First-principles data

SrAgTaS4 (P21/m) by r2SCAN+D3(BJ)-ATM+SOC -> conduction-band effective mass 1.37 m_e
Sb2SSeI2 (Pm, No. 6) by HSE06+D3(BJ) -> conduction-band effective mass 0.25 m_e
ordered Rb0.8K0.2H (R-3m, No. 166) by DFT (r2SCAN) (remark: doubtful) -> conduction-band effective mass 0.50 m_e
RbGeVCl6 (P312, No. 149) by DFT (r2SCAN) (remark: doubtful) -> conduction-band effective mass 5.54 m_e
Mg2CdS2Se (Cmc21, No. 36) by r2SCAN+D4 -> conduction-band effective mass 0.24 m_e
Rb3TaSe2Po2 (Fmm2, No. 42) by SCAN+rVV10 -> conduction-band effective mass 0.93 m_e
ScSeCl (Pmmn, No. 59) by r2SCAN+D3(BJ) -> conduction-band effective mass 1.97 m_e
AgCuAl2S4 (I-42m, No. 121) by hybrid DFT (HSE06) -> conduction-band effective mass 0.25 m_e
Sr2Ca2Bi2S (Fmmm) by DFT (r2SCAN) -> conduction-band effective mass 0.27 m_e
Ba3AsPO2Se6 (P3m1, No. 156) by hybrid DFT (HSE06) -> conduction-band effective mass 0.36 m_e
3R-InSe, sheet, thickness of 3 layers by r2SCAN+D3(BJ) -> conduction-band effective mass 0.16 m_e
AsSe2 (C2, No. 5), sheet, thickness of 2 layers by rVV10 -> conduction-band effective mass 0.38 m_e
ordered PbSnSe0.5Te1.5 (R-3m, No. 166) by DFT (r2SCAN) (remark: doubtful) -> conduction-band effective mass 0.13 m_e
Ca6MoWO12 (R-3) by DFT (PBEsol) (remark: doubtful) -> conduction-band effective mass 4.33 m_e
Zr3Pd3GeSi2 (Imm2, No. 44) by optPBE-vdW (remark: doubtful) -> conduction-band effective mass 0.72 m_e
YPSe4 (P-1, No. 2), sheet, layer count 1 by r2SCAN+D3(BJ) -> conduction-band effective mass 0.88 m_e